Computed values

DFT-r2SCAN predicts that Mg6PtGa2 (P-62m) (remark: metallic, and in good metals electrons carry most of the heat) has a bulk over shear modulus of 1.73, a longitudinal sound speed of 4.65 km/s, a transverse sound speed of 2.65 km/s, a mean sound speed of 2.95 km/s, a Debye temperature of 329 K and a minimum lattice thermal conductivity of 0.78 W/(m K).
r2SCAN+rVV10 gives AgAuI<sub>6</sub> (P-1, No. 2) an electrons per atom (filled shells, Ag 4d) of 9.9, a band centre from the valence band top (filled shells, Ag 4d) of -2.86 eV, an electrons per atom (filled shells, Au 5d) of 9.4, a band centre from the valence band top (filled shells, Au 5d) of -4.58 eV, an electrons per atom (filled shells, I 5p) of 5.1 and a band centre from the valence band top (filled shells, I 5p) of -2.41 eV.
DFT-r2SCAN predicts that Rh<sub>3</sub>Pt<sub>3</sub>Zn<sub>2</sub> (Pmmm, No. 47) has an absorption of a small sphere in water (400 to 700 nm) of 15 μm²/μm³ and an absorption of a small sphere in water (700 to 1350 nm) of 2.4 μm²/μm³.
r2SCAN shifted to the HSE06 gap predicts that rhombohedral O<sub>6</sub>PbPuRb<sub>2</sub> (R-3m, #166) has a refractive index at long wavelengths of 2.64, an electronic permittivity of 6.98, a refractive index at 589 nm of 2.88, a birefringence at long wavelengths of 0.015, a birefringence at 589 nm of 0.121 and an onset of direct absorption at 1 per μm of 1.26 eV.
r2SCAN+rVV10 predicts that NaPu2Cl8 (C2/m) has a nearest neighbours (Pu–Cl) of 2.56 Å and a nearest neighbours (Na–Cl) of 2.64 Å.
r2SCAN+U+rVV10 predicts that NpVI<sub>6</sub> (P-31m, No. 162) has an electron density of states mass of 5.6 m_e, an effective density of conduction states at 300 K of 3.3e+20 per cm³, a distance to the next conduction band of its spin of 0.15 eV, a hole mass of 6.3 m_e, a hole density of states mass of 7.0 m_e and an effective density of valence states at 300 K of 4.6e+20 per cm³.
DFT-r2SCAN predicts that CrMn<sub>2</sub>Ir (P4/mmm, No. 123) has a reflectance (450 nm) of 50 %, a reflectance (550 nm) of 52 %, a reflectance (633 nm) of 51 % and a reflectance (650 nm) of 51 %.
DFT-r2SCAN gives tetragonal AgCoInLa<sub>2</sub> (P4/mmm, #123) an interband ε2 (3 eV) of 10 and an interband ε2 (5 eV) of 6.2.